Simulation summary

Task: estimate the SevenNet-l3i5 (machine-learned potential) result for Sr2ErPt4Ga3 intermetallic in P-4m2.
Answer: lowest optical phonon at the zone centre (negative if imaginary) 34.48 cm⁻¹

Task: estimate the PET-OMAD-S (machine-learned potential) result for Cs2TlScCl6 (cesium thallium scandium chloride) in P4/mmm.
Answer: lowest optical phonon at the zone centre (negative if imaginary) -139.2 cm⁻¹

Q: What does AM05 give for C15 ScNi2?
A: The lowest optical phonon at the zone centre (negative if imaginary) is 128.9 cm⁻¹.

Task: estimate the BEEF-vdW result for Na5PO4Te in P4/nmm.
Answer: lowest optical phonon at the zone centre (negative if imaginary) 72.89 cm⁻¹

Q: What does PET-MAD-S 1.6 (machine-learned potential) give for TaNb3As2Sb2 in Cm?
A: The lowest optical phonon at the zone centre (negative if imaginary) is 95.60 cm⁻¹.

Q: What does PBEsol give for Ta3WTi2C6 in P-3m1?
A: The lowest optical phonon at the zone centre (negative if imaginary) is 80.21 cm⁻¹.

Q: What does PBEsol give for Sc2PdSb3 (scandium palladium antimonide) in P-4m2?
A: The lowest optical phonon at the zone centre (negative if imaginary) is 55.10 cm⁻¹.

Q: What does MACE-MPA-0 (machine-learned potential) give for Co4NiVS8 (cobalt nickel vanadium sulfide) in R3m?
A: The lowest optical phonon at the zone centre (negative if imaginary) is 104.3 cm⁻¹.

Task: estimate the PET-OMat-S (machine-learned potential) result for RuRhNiAg in Cmm2.
Answer: lowest optical phonon at the zone centre (negative if imaginary) -119.4 cm⁻¹

Task: estimate the AM05 result for Au5In intermetallic in R32.
Answer: lowest optical phonon at the zone centre (negative if imaginary) 48.45 cm⁻¹

Task: estimate the PBEsol result for W7Ni intermetallic in Im-3m.
Answer: lowest optical phonon at the zone centre (negative if imaginary) -63.64 cm⁻¹

Task: estimate the PBEsol result for MoIr8 intermetallic in I4/mmm.
Answer: lowest optical phonon at the zone centre (negative if imaginary) 112.7 cm⁻¹

Task: estimate the PBEsol result for Ru8GaGe2 in Immm.
Answer: lowest optical phonon at the zone centre (negative if imaginary) 68.53 cm⁻¹

Q: What does PET-OMat-S (machine-learned potential) give for Ni3B2 in Immm?
A: The lowest optical phonon at the zone centre (negative if imaginary) is 183.4 cm⁻¹.

Task: estimate the rev-vdW-DF2 result for RbLiSe (rubidium lithium selenide) in P4/nmm (-2.4% uniaxial strain along [100]).
Answer: lowest optical phonon at the zone centre (negative if imaginary) 64.67 cm⁻¹

Q: What does HSE06 give for HfTaAl intermetallic in P63/mmc?
A: The lowest optical phonon at the zone centre (negative if imaginary) is 81.49 cm⁻¹.

Task: estimate the PBEsol result for CaYLi2In2 intermetallic in P-3m1.
Answer: lowest optical phonon at the zone centre (negative if imaginary) 77.05 cm⁻¹

Task: estimate the rVV10 result for Sr3Bi2Se4Te2 in R-3m.
Answer: lowest optical phonon at the zone centre (negative if imaginary) 22.53 cm⁻¹

Q: What does SevenNet-0 (machine-learned potential) give for Mg3Hg2SeTe4 in R3m?
A: The lowest optical phonon at the zone centre (negative if imaginary) is 19.25 cm⁻¹.

Q: What does MACE-MPA-0+D3(BJ) (machine-learned potential) give for Ca2SiSe4 in P21/m?
A: The lowest optical phonon at the zone centre (negative if imaginary) is -58.20 cm⁻¹.

Q: What does SevenNet-0 (machine-learned potential) give for Fe7Pt intermetallic in P4/mmm?
A: The lowest optical phonon at the zone centre (negative if imaginary) is 22.52 cm⁻¹.

Task: estimate the PET-OMat-S (machine-learned potential) result for CoNiSn intermetallic in F-43m (remark: not the ground state).
Answer: lowest optical phonon at the zone centre (negative if imaginary) 154.7 cm⁻¹

Q: What does LDA give for ZrB2C in R-3m?
A: The lowest optical phonon at the zone centre (negative if imaginary) is -81.32 cm⁻¹.

Task: estimate the r²SCAN+D3(BJ) result for C4H16Cl4FeN2 in P21/c (at 0.5 GPa).
Answer: lowest optical phonon at the zone centre (negative if imaginary) 33.63 cm⁻¹

Task: estimate the PET-MAD-S 1.6 (machine-learned potential) result for SrMg2Au2In2 intermetallic in R-3m.
Answer: lowest optical phonon at the zone centre (negative if imaginary) 33.06 cm⁻¹

Task: estimate the HSEsol result for Sc2Rh4PbAl intermetallic in P4/mmm.
Answer: lowest optical phonon at the zone centre (negative if imaginary) 111.9 cm⁻¹

Q: What does PBEsol give for LaSeH in P-6m2?
A: The lowest optical phonon at the zone centre (negative if imaginary) is 151.2 cm⁻¹, the mean electronic relative permittivity is 8.334, the onset of strong absorption (10 per μm) is 2.856 eV, the reflectance at 589 nm is 29.18 %, the refractive index at 589 nm is 3.349 and the extinction coefficient at 589 nm is 0.001.

Task: estimate the MACE-MPA-0 (machine-learned potential) result for BaZrSnO5 in C2/c.
Answer: lowest optical phonon at the zone centre (negative if imaginary) 53.75 cm⁻¹

Task: estimate the PBEsol result for Hf2FeCd in P4/mmm.
Answer: lowest optical phonon at the zone centre (negative if imaginary) 57.12 cm⁻¹

Q: What does GFN1-xTB (tight binding) give for Pb4CdSeTe4 in I4/mmm?
A: The lowest optical phonon at the zone centre (negative if imaginary) is 21.03 cm⁻¹.

Q: What does SevenNet-l3i5+D3(BJ) (machine-learned potential) give for Cu2ZnGeS2Te2 in C2?
A: The lowest optical phonon at the zone centre (negative if imaginary) is 51.63 cm⁻¹.

Q: What does PET-MAD-S 1.6 (machine-learned potential) give for AgCa2GaS4 (silver calcium gallium sulfide) in Pmn21?
A: The lowest optical phonon at the zone centre (negative if imaginary) is 23.77 cm⁻¹.